Formula; Space group; System; Theory; Remark; Surface energy [J/m2]
tetragonal BaAl2S4; I422; (100) face, thickness t = 7.7 Å; PBEsol+D3(BJ); doubtful: it includes the strain energy of another functional's geometry; 0.48
trigonal NaIrS2; P-3m1; (10-10) face, thickness t = 15.7 Å; DFT (LDA); -; 1.05
monoclinic Ge2STe; P2_1/m; (010) face, thickness t = 10.0 Å; HISS; doubtful: it includes the strain energy of another functional's geometry; 0.23
tetragonal Ta4NbMo5; P4/mmm; (110) face, thickness t = 4.5 Å; HSEsol; doubtful: it includes the strain energy of another functional's geometry; 3.23